DFT results

With r2SCAN+rVV10, we obtain for monolayer NbOBr₂ in the NbOI₂ structure (at +4% strain along the metal-oxygen chain axis with the other axis held, uniform polarization reversal at fixed lattice, at the transition state) (remark: not checked against measurements) a length of the shortest Nb–O bond at the 6-coordinated Nb site of 1.78 Å, a longest Nb–O contact around Nb in 6-fold coordination of 2.25 Å, a length of the shortest Nb–Br bond at the 6-coordinated Nb site of 2.58 Å and a longest Nb–Br contact around Nb in 6-fold coordination of 2.68 Å.